First-principles data

amorphous TiO2 with 4.1 OH per nm², carrying the product of O-H* + MoCl5 → O-MoCl4* + HCl, H2 adsorbed, 1.46 nm² cell
functional: optB88-vdW//r2SCAN+rVV10
remark: not checked against measurements; one patch of a glass that a learned potential made
adsorption energy for molecular (undissociated) adsorption, negative if favorable: -0.11 eV

bare W(110), (tert-butylimido)tris(dimethylamido)tantalum adsorbed on a full inhibitor layer of (dimethylamino)trimethylsilane (bound by SiMe3(NMe2) → SiC5H14N* + ½ H2; 2.0 per nm²), 1.48 nm² cell
functional: optB88-vdW//r2SCAN+rVV10
remark: not checked against measurements
adsorption energy for molecular (undissociated) adsorption, negative if favorable: -0.97 eV

amorphous SiO2 with 4.1 OH per nm², WCl5 adsorbed, 1.45 nm² cell
functional: r2SCAN+rVV10
remark: not checked against measurements; one patch of a glass that a learned potential made; the slab has a lower form
adsorption energy for molecular (undissociated) adsorption, negative if favorable: -1.17 eV

a-HfO2 with an OH site density of 6.7 sites/nm², HfCl4 adsorbed on a full inhibitor layer of butylphosphonic acid (bound by BuPO3H2 + OH* → PC4H10O3* + H2O; 3.3 per nm²), 1.19 nm² cell
functional: optB88-vdW//r2SCAN+rVV10
remark: not checked against measurements; it binds more strongly between the inhibitors; one patch of a glass that a learned potential made
adsorption energy for molecular (undissociated) adsorption, negative if favorable: -1.25 eV

Mo(110) (clean surface), imidazole adsorbed, 1.12 nm² cell
functional: rev-vdW-DF2//r2SCAN+rVV10
remark: this method missed its lab check on desorption
adsorption energy for molecular (undissociated) adsorption, negative if favorable: -2.28 eV

native-oxide model for ruthenium consisting of a disordered RuO2 layer on Ru(0001) with 3.8 OH per square nanometre, tetrakis(dimethylamido)hafnium adsorbed on a full inhibitor layer of acetic acid (bound by AcOH + OH* → C2H3O2* + H2O; 3.8 per nm²), less one molecule per cell,, 1.57 nm² cell
functional: optB88-vdW//r2SCAN+rVV10
remark: not checked against measurements; a better pose may have been missed; its electronic state is in doubt; one patch of a glass that a learned potential made; the reference layer relaxed to a lower form
adsorption energy for molecular (undissociated) adsorption, negative if favorable: -1.30 eV

bare Cu(111), HfCl4 adsorbed on a full inhibitor layer of hexafluoroacetylacetone (enol) (bound by Hhfac → C5HO2F6* + ½ H2; 2.7 per nm²), 1.48 nm² cell
functional: r2SCAN+rVV10
remark: not checked against measurements
adsorption energy for molecular (undissociated) adsorption, negative if favorable: -0.45 eV

bare Pt(111), bis(dimethylamino)dimethylsilane adsorbed, 1.07 nm² cell
functional: r2SCAN+rVV10
remark: its electronic state is in doubt
adsorption energy for molecular (undissociated) adsorption, negative if favorable: -2.08 eV